{"compound": "Ti-Mo-Fe compound Ti2MoFe6", "space_group": "P-62m", "method": "r2SCAN meta-GGA", "enthalpy of formation [eV atom⁻¹]": -0.08}